Calculated properties

SbSeI [Pnma] | r2SCAN, of the electrons alone | birefringence: 0.915 | refractive index: 3.126
rhombohedral NaN3 | r2SCAN, of the electrons alone, at long wavelengths | birefringence: 0.407 | refractive index: 1.515 [expt.: size of the birefringence 0.36 (at 589 nm), refractive index 1.38 (in the basal plane)]
SrAl2Te4 [I422] | r2SCAN, of the electrons alone | birefringence: 0.283 | refractive index: 2.569
LiAlF4 [I-4] | r2SCAN, of the electrons alone, at long wavelengths | birefringence: 0.001 | refractive index: 1.202
NbO2(ClO2) [Cc] | r2SCAN, of the electrons alone, at long wavelengths | birefringence: 0.164 | refractive index: 2.163
LaBi3S6 [P21/c] | r2SCAN, of the electrons alone, at long wavelengths | birefringence: 0.359 | refractive index: 3.257
Sr3As10P4 [P2_1/c] | r2SCAN, of the electrons alone, at long wavelengths | birefringence: 0.252 | refractive index: 3.139
Bi3Te2Cl10 [P-1] | r2SCAN, of the electrons alone, at long wavelengths | birefringence: 0.161 | refractive index: 2.176
ScOI [P2_1/c] | r2SCAN, of the electrons alone | birefringence: 0.225 | refractive index: 2.141
B3 LiCl | r2SCAN, of the electrons alone, at long wavelengths | birefringence: 0.000 | refractive index: 1.552 [expt.: LiCl (NaCl type, Fm-3m): refractive index 1.662 (at 589 nm, 291 K)]
CaThAs2 [R-3m] | HSE06, of the electrons alone, at long wavelengths | birefringence: 0.316 | refractive index: 3.390
K4Si3B3O12Cl [P-43n] | r2SCAN, of the electrons alone, at long wavelengths | birefringence: 0.000 | refractive index: 1.556
Cs2KLuF6 [Fm-3m] | r2SCAN, of the electrons alone, at long wavelengths | birefringence: 0.000 | refractive index: 1.480
Cs2SiP2 [Ibam] | r2SCAN, of the electrons alone, at long wavelengths | birefringence: 0.443 | refractive index: 2.282
1T-Sc2CCl2 [P-3m1] | r2SCAN, of the electrons alone, at long wavelengths | birefringence: 0.811 | refractive index: 2.595
CdBrF [P4/nmm] | r2SCAN, of the electrons alone, at long wavelengths | birefringence: 0.241 | refractive index: 2.023